DFT results

- Σ5 twist (100) grain boundary in Co, second form, with S in hole 1 and B in hole 2 and B for its tight atom: PET-OMATPES (a learned potential) segregation energy per defect -1.34 eV, boundary energy -0.471 J/m², excess volume 1.02 Å
- Σ17(530) Cu GB with C_i at site 3 and C_Cu at the loose site: PET-MAD (a learned potential) segregation energy per defect -0.326 eV, boundary energy 0.626 J/m², excess volume 0.577 Å
- a (10-14) grain boundary in Ru, second form, with its tight atom taken out: PET-MAD (a learned potential) segregation energy per defect -1.67 eV, boundary energy 1.93 J/m², excess volume 0.287 Å
- a Σ11(113) grain boundary in Ir with S for its tight atom, in a 2-fold cell: PET-MAD (a learned potential) segregation energy per defect -0.353 eV, boundary energy 0.221 J/m², excess volume 0.787 Å
- a Σ11(113) grain boundary in Rh with P for its roomy atom and P for its tight atom: PET-MAD (a learned potential) segregation energy per defect -1.09 eV, boundary energy -2.49 J/m², excess volume 2.41 Å
- a Σ5 twist (100) grain boundary in Cu with S in hole 1 and S for its tight atom: r²SCAN (our DFT code, relaxing) segregation energy per defect -0.487 eV, boundary energy 0.376 J/m², excess volume 1.06 Å
- Σ9(221) Mo grain boundary with the atom at the expanded site removed: PET-MAD (a learned potential, grain ang: 16, relaxed ang: 12) segregation energy per defect -0.0946 eV, boundary energy 3.37 J/m², excess volume 0.742 Å
- 4-fold supercell of the Σ11(113) copper grain boundary with one atom removed from the small-volume site: PET-MAD (a learned potential, grain ang: 20, relaxed ang: 15) segregation energy per defect 0.0374 eV, boundary energy 0.81 J/m², excess volume 0.358 Å
- C-decorated (10-13) grain boundary of Ru (interstitial site no. 1): PET-MAD (a learned potential, grain ang: 18, relaxed ang: 14) segregation energy per defect -0.982 eV, boundary energy -0.0785 J/m², excess volume 0.262 Å
- a Σ5(310) grain boundary in Mo with S for its roomy atom, in a 3-fold cell: PET-MAD (a learned potential) segregation energy per defect -1.34 eV, excess volume 0.487 Å
- (10-15) grain boundary in Ru with S at interstitial site 1, in a 2-fold supercell: PET-MAD (a learned potential) segregation energy per defect -1.93 eV, boundary energy 1.20 J/m², excess volume 0.409 Å
- Σ5(210) GB in Mo with interstitial C at site 3: r²SCAN (VASP, on a learned potential's structure, mesh ang: 32) segregation energy per defect -2.44 eV
- a Σ11(113) grain boundary in Ir with H in hole 2 and Si for its roomy atom: r²SCAN (VASP, on a learned potential's structure, mesh ang: 32) segregation energy per defect -0.599 eV, boundary energy -0.976 J/m²
- Mo Σ3(110) twist GB with O_i at site 2: PET-MAD (a learned potential) segregation energy per defect -1.91 eV, boundary energy -0.798 J/m², excess volume 0.291 Å
- Σ5(310) GB in W with interstitial C at site 1: r2SCAN segregation energy per defect -2.83 eV, boundary energy -0.462 J/m², excess volume 0.422 Å, specific resistance 2.224 fΩ m²
- Σ27(115) CSL boundary in cobalt with B substituted for the tightly packed Co atom: LDA (VASP) segregation energy per defect -1.82 eV